Y3Ni4Sn4 in #71 | DFT (PBEsol) | B0: 106 GPa
Ag2CdSiSTe3 in P1, P1 order with 50% unlike pairs | PET-MAD-S 1.6 (machine-learned potential) | B0: 43 GPa
ZrSeS4 in #10 | HSE06+D3 | B0: 30 GPa
Ru2CuAl4 in #139 | PET-OMat-S (machine-learned potential) | B0: 130 GPa
La12NiAuIn4 in #189 | PET-OMat-S (machine-learned potential) | B0: 36 GPa
LiRhSe2 in #164 | PET-OMAD-S (machine-learned potential) | B0: 60 GPa
La3Pd4Ag4 in #71 | DFT (r2SCAN) | B0: 88 GPa
fcc metallic rhodium | DFT (r2SCAN) | B0: 283 GPa [measured: bulk modulus = 282 GPa (298 K)]
Sc2InTe in #166 | hybrid DFT (HSE06) | B0: 65 GPa
Pd3Al in #221, constrained to the Pd3Sn lattice | DFT (r2SCAN) | B0: 104 GPa
InAu3O6 in #2 | DFT (PBEsol) (remark: doubtful: it relaxed to a cell whose proportions differ from the given one's by over 8%) | B0: 110 GPa
WZrSTe3 in #156 | r2SCAN+rVV10 | B0: 34 GPa
CrRh2 in #62 | DFT (r2SCAN) | B0: 288 GPa
Ag2HgGeSe3Te in #8 | PET-OMat-S (machine-learned potential) | B0: 41 GPa
RbLuTe2 in #194 | MACE-MPA-0 (machine-learned potential) | B0: 27 GPa
Ti4Fe in I4/m | EAM (force field) | B0: 118 GPa
Sc2AuS in Cmcm | PET-OMat-S (machine-learned potential) | B0: 95 GPa
Ag2CuAsSe4 in #40 | PET-MAD-S 1.6 (machine-learned potential) | B0: 39 GPa
Rh7Ge in Pmm2 | MACE-MPA-0 (machine-learned potential) | B0: 258 GPa
Sr2CaRhS6 in #14 | PET-OMat-S (machine-learned potential) | B0: 55 GPa
NiWAs2 in #194 | hybrid DFT (HSE06) | B0: 180 GPa
Cs2PbHfSe4 in P2/m | DFT (PBEsol) | B0: 38 GPa
Ti2VNi3 in #166 | PET-OMat-S (machine-learned potential) | B0: 164 GPa
RbK2Cu3Sb2 in #166 | DFT (PBEsol) | B0: 22 GPa
Ni7Cd in #225, constrained to the Ni7Zn lattice | DFT (PBEsol) | B0: 279 GPa
Cr4MgGa in P4/nmm, on the lattice of Cr4AlGa | DFT (r2SCAN) (remark: doubtful: the cells may be in different spin or electronic states, so their differences needn't come from the stated change) | B0: 190 GPa
SrGeS3 in Pm-3m | DFT (r2SCAN) | B0: 68 GPa
W2Ta3Ni in P4/mmm | PET-OMat-S (machine-learned potential) | B0: 219 GPa
Cu6InSn in #187 | DFT (r2SCAN) | B0: 122 GPa
ZnSiSbP in #24, constrained to the ZnSiSbAs lattice | MACE-MPA-0 (machine-learned potential) | B0: 46 GPa
rock-salt KCl in Fm-3m | SevenNet-0 (machine-learned potential) | B0: 13 GPa [measured: bulk modulus = 17.35 GPa (NaCl structure, ultrasonic)]
Ag4CuAl3 in #10 | hybrid DFT (HSE06) | B0: 98 GPa